Sn2Ge5Si5 (space group P1) (+1.5% shear strain between [010] and [001]) was studied in DFT-r2SCAN, where its strain energy per atom equals 0.708 meV atom⁻¹ and its shearing stress equals 0.617 GPa.
MgSnH₃ (space group Cmcm, no. 63) was studied in DFT-PBEsol, where its electronic density of states near the Fermi level (within about 0.2 eV) equals 0.180 states/eV per atom.
Within revPBE+U, CdCl2-type NiCl₂ (space group R3̄m, no. 166) is found to have a calculated energy gap of 3.65 eV. Experimentally, NiCl2 (R-3m) has a band gap of 4.7 eV.
cubic ZnS was studied in GW (G₀W₀@PBE), where its calculated smallest direct gap equals 3.332 eV. Experiment gives it a band gap of 3.6 eV (sphalerite, at Γ).
Within PET-MAD-S 1.6 (machine-learned potential), GeSb₂Te₄ (space group I4̄m2, no. 119) (remark: doubtful: it includes the strain energy of another functional's geometry) is found to have a relative total energy (R3̄m phase taken as zero) of -22.31 meV atom⁻¹.
Within DFT-PBEsol, B2 LuIr (space group Pm3̄m, no. 221) (+1% biaxial strain in the (001) plane, other dimensions held) (remark: doubtful) is found to have an electronic density of states near the Fermi level (within about 0.2 eV) of 0.224 states/eV per atom and an avg. Fermi velocity vF of 2.432 10⁵ m/s.
Li₂EuGaF₇ (space group Imma, no. 74) was studied in PBE+U, where its net spin moment equals 0.64 μ_B/atom.
Ge3Si5 (space group Cm) (+1.5% uniaxial strain along [100]) was studied in PET-OMat-S (machine-learned potential), where its strain energy per atom equals 2.271 meV atom⁻¹ and its tension-positive uniaxial stress equals 2.217 GPa.